Calculated properties

## orthorhombic Mg4SSe2Te (Aem2, #39)
hybrid DFT (HSE06) results
computed bandgap energy: 2.70 eV

## tetragonal Hf3FeRh2 (P4/mmm, #123)
MS2 results
mean density of states in a window of roughly ±0.2 eV centred on EF: 0.706 states/eV per atom
spin polarization P close to the Fermi level: 23.82 %
max. atomic spin moment ms: 1.245 Bohr magnetons